Simulation summary

Compound	System	Method	Remark	Result
amorphous ternary oxide containing gallium and zinc in a mole ratio of 1 to 5	O atom (neighbours Zn at 1.94 Å (which has 4 O), Zn at 1.97 Å (5 O), Zn at 1.99 Å (4 O), Zn at 2.06 Å (4 O)), pristine, quenched model 6, 1 eV broadening, energies calibrated against the measured ZnO peak	r²SCAN with half a core hole	not checked against measurements; a learned potential made the glass	O K-edge σ_abs at peak 1 of 4 1.30 Mb; O K-edge XAS intensity at the top of peak 2 of 4 (as a cross section) 1.09 Mb; σ_abs at the 3rd of 4 O K-edge peaks 0.68 Mb; O K-edge NEXAFS peak height (absolute cross section, 4th of 4 peaks) 0.48 Mb
InGaZnO4 in a low-density amorphous state at 5.24 g/cm³	O atom (neighbours Zn at 1.93 Å (which has 4 O), Zn at 1.95 Å (4 O), In at 2.10 Å (5 O), Zn at 2.31 Å (4 O)), pristine, quenched model 8, 1 eV broadening, energies calibrated against the measured ZnO peak	r²SCAN with half a core hole	not checked against measurements; a learned potential made the glass	O K-edge σ_abs at peak 1 of 3 1.35 Mb; O K-edge XAS intensity at the top of peak 2 of 3 (as a cross section) 0.71 Mb; σ_abs at the 3rd of 3 O K-edge peaks 0.58 Mb
amorphous ternary oxide containing gallium and zinc in a mole ratio of 5 to 1	O atom (neighbours Ga at 1.88 Å (which has 5 O), Ga at 2.01 Å (5 O), Zn at 2.02 Å (4 O), Zn at 2.30 Å (4 O)), pristine, quenched model 5, 1 eV broadening, energies calibrated against the measured ZnO peak	r²SCAN with a full core hole	not checked against measurements; a learned potential made the glass	O K-edge σ_abs at peak 1 of 3 1.06 Mb; O K-edge XAS intensity at the top of peak 2 of 3 (as a cross section) 0.99 Mb; σ_abs at the 3rd of 3 O K-edge peaks 0.57 Mb
non-crystalline In–Ga–Zn oxide with [In]:[Ga]:[Zn] = 1:4:1	O atom (neighbours Zn at 1.89 Å (which has 4 O), In at 2.01 Å (5 O), In at 2.12 Å (6 O)), pristine, quenched model 5, 1 eV broadening, energies calibrated against the measured ZnO peak	LAK with a full core hole on r²SCAN geometries	not checked against measurements; a learned potential made the glass	O K-edge σ_abs at peak 1 of 4 0.90 Mb; O K-edge XAS intensity at the top of peak 2 of 4 (as a cross section) 0.81 Mb; σ_abs at the 3rd of 4 O K-edge peaks 0.51 Mb; O K-edge NEXAFS peak height (absolute cross section, 4th of 4 peaks) 0.41 Mb
amorphous ternary oxide containing indium and gallium in a mole ratio of 1 to 1	O atom (neighbours Ga at 1.83 Å (which has 4 O), Ga at 1.90 Å (4 O), In at 2.13 Å (6 O)), pristine, quenched model 6, 1 eV broadening, energies calibrated against the measured ZnO peak	LAK with a full core hole on r²SCAN geometries	not checked against measurements; a learned potential made the glass	O K-edge σ_abs at peak 1 of 3 1.05 Mb; O K-edge XAS intensity at the top of peak 2 of 3 (as a cross section) 0.96 Mb; σ_abs at the 3rd of 3 O K-edge peaks 0.46 Mb
amorphous ternary oxide containing gallium and zinc in a mole ratio of 1 to 2	O atom (neighbours Zn at 1.86 Å (which has 2 O), Zn at 1.90 Å (4 O), Zn at 2.05 Å (4 O), Zn at 2.10 Å (4 O); 2.67 Å from the defect) at an O vacancy (charge 0; the missing O was bonded to 1 Ga and 3 Zn; nearest metals Zn at 1.4 Å, Ga at 1.7 Å, Zn at 2.5 Å, Zn at 2.7 Å and Zn at 2.8 Å), convolved with a 1 eV broadening function, energies calibrated on the observed peak of ZnO	LAK with a full core hole on r²SCAN geometries	not checked against measurements; a learned potential made the glass	O K-edge σ_abs at peak 1 of 3 0.97 Mb; O K-edge XAS intensity at the top of peak 2 of 3 (as a cross section) 0.92 Mb; σ_abs at the 3rd of 3 O K-edge peaks 0.45 Mb